DFT results

Crystal  Space group  Case  Functional  net spin magnetization summed over all Al sites [electrons]  net spin magnetization summed over all Cr sites [electrons]  net spin magnetization summed over all Si sites [electrons]
diamond cubic Si  Fd-3m  Al on Si's site next to interstitial Cr, charge +1, spin 2, about Cs symmetry  r2SCAN on HSE06 geometries  0.01  3.51  0.48